DFT results

Task: estimate the GGA-PBEsol result for HfFePtAl in F-43m (remark: without LO-TO splitting).
Answer: ω_max(Γ) 271 cm^-1

Q: What does GGA-PBEsol give for TaRuCo2 in I4/mmm (remark: without LO-TO splitting)?
A: The ω_max(Γ) is 244 cm^-1.

Q: What does PET-OMAD-S (machine-learned potential) give for Sc2HfZn6 in P6/mmm (remark: without LO-TO splitting)?
A: The ω_max(Γ) is 238 cm^-1.

Q: What does PET-OMat-S (machine-learned potential) give for HfIrSn in F-43m (remark: without LO-TO splitting)?
A: The ω_max(Γ) is 143 cm^-1.

Q: What does PET-MAD-S 1.6 (machine-learned potential) give for HfPd2P2 in P-3m1 (remark: without LO-TO splitting)?
A: The ω_max(Γ) is 302 cm^-1.

Q: What does GGA-PBEsol give for HfNbIn in I4mm (remark: without LO-TO splitting)?
A: The ω_max(Γ) is 181 cm^-1.

Task: estimate the MACE-MPA-0 (machine-learned potential) result for Nb7Fe6 μ phase (remark: without LO-TO splitting).
Answer: ω_max(Γ) 275 cm^-1

Task: estimate the GGA-PBEsol result for Ti2NbPt3 in Imma (remark: without LO-TO splitting).
Answer: ω_max(Γ) 296 cm^-1

Task: estimate the GGA-PBEsol result for CuNb2O6 in P-1 (remark: not the ground state; without LO-TO splitting).
Answer: ω_max(Γ) 845 cm^-1

Q: What does GGA-PBEsol give for Sc4Rh2CoPd in R-3m (remark: without LO-TO splitting)?
A: The ω_max(Γ) is 271 cm^-1.

Q: What does rVV10 give for TeAsI in P2_1/m (remark: without LO-TO splitting)?
A: The ω_max(Γ) is 196 cm^-1.

Q: What does MACE-MPA-0 (machine-learned potential) give for Zn3S2Te in P63mc (remark: without LO-TO splitting)?
A: The ω_max(Γ) is 301 cm^-1.

Q: What does PET-OMAD-S (machine-learned potential) give for ScZrZn2 in Cmcm (remark: without LO-TO splitting)?
A: The ω_max(Γ) is 252 cm^-1.

Q: What does EAM (force field) give for Cu7Al3 in C2/m (remark: without LO-TO splitting)?
A: The ω_max(Γ) is 334 cm^-1.

Task: estimate the PET-OMAD-S (machine-learned potential) result for Pd3AuSn2Sb6 in R-3 (remark: without LO-TO splitting).
Answer: ω_max(Γ) 195 cm^-1

Q: What does MACE-MPA-0 (machine-learned potential) give for WTi3O8 in Immm (remark: without LO-TO splitting)?
A: The ω_max(Γ) is 688 cm^-1.